{"formula": "MnWO4 (001)", "sg": "P2/c", "case": "film 5.0 angstroms in thickness", "xc": "DFT-PBE", "maximum local spin moment [μB]": 4.799}
{"formula": "Ta2MoCo9 (0001)", "sg": "R-3m", "case": "film 6.1 angstroms in thickness", "xc": "SevenNet-l3i5 (machine-learned potential)", "surface energy per unit area [J/m2]": 2.29}
{"formula": "Co2RuNi2Si10", "sg": "Imm2", "xc": "DFT-PBE", "volume [A^3/atom]": 13.5}
{"formula": "CoMg2Zn2O5", "sg": "Imm2", "xc": "LAK", "maximum local spin moment [μB]": 2.682}
{"formula": "CdPbSnS3", "sg": "Pm", "xc": "DFT (LDA)", "remark": "doubtful: it includes the strain energy of another functional's geometry", "energy relative to the composition-weighted average of Pb2SnS3 and Cd2SnS3 in their P21/m forms [meV atom⁻¹]": 37.52}
{"formula": "NiAs-type PtSn", "case": "V_Pt[0], supercell of 32 atoms, under tin-rich conditions", "xc": "DFT (r2SCAN)", "ΔEf [eV]": 0.26}
{"formula": "bcc Fe", "sg": "Im-3m", "xc": "DFT (r2SCAN)", "density of states N(E) averaged over approximately EF ± 0.2 eV [states/eV per atom]": 0.709, "average vF [10⁵ m/s]": 4.440, "spin polarization near EF [%]": -48.37, "maximum local spin moment [μB]": 2.677, "experimental value": "ordered moment = 2.18 μB (for Fe, net of 3d and 4s parts, neutron diffraction)"}
{"formula": "GeAsSe", "case": "Ge_As[0] in a sheet, cell size N_atoms = 24", "xc": "PBE+D3(BJ)", "ionization energy [eV]": 5.22}
{"formula": "Ta3BrCl7", "case": "free-standing 2D crystal", "xc": "DFT (LDA)", "remark": "doubtful", "electron work function [eV]": 4.21}
{"formula": "quaternary Heusler RuFeCoSi", "xc": "DFT-PBE", "density of states N(E) averaged over approximately EF ± 0.2 eV [states/eV per atom]": 0.527, "average vF [10⁵ m/s]": 3.068, "spin polarization near EF [%]": -39.86, "maximum local spin moment [μB]": 2.736}
{"formula": "Sn5S2Se3 (11-20)", "sg": "R-3m", "case": "film 6.3 angstroms in thickness", "xc": "DFT-PBE", "surface energy per unit area [J/m2]": 0.41}
{"formula": "β-SiC (110)", "case": "10.8-Å-thick slab passivated with hydrogen", "xc": "DFT-PBEsol", "conduction band minimum below the vacuum level [eV]": 3.40}
{"formula": "diamond cubic Si", "sg": "Fd-3m", "case": "(001) surface, 12.2 Å film, hydrogen-capped", "xc": "DFT (r2SCAN)", "computed smallest direct gap [eV]": 1.315, "experimental value": "bulk Si (Fd-3m): smallest direct gap = 3.4 eV (298 K, at Γ)"}
{"formula": "MoWSi4", "sg": "P4/nmm", "xc": "PET-MAD-S 1.6 (machine-learned potential)", "E_form [eV per atom]": -0.39}
{"formula": "Ta5NbC3", "sg": "Cm", "xc": "DFT-PBE", "density of states N(E) averaged over approximately EF ± 0.4 eV [states/eV per atom]": 0.308}
{"formula": "SiSn (0001)", "sg": "P6_3/mmc", "case": "13.8-Å-thick slab passivated with hydrogen", "xc": "HSE06@PBE", "computed bandgap energy [eV]": 1.04}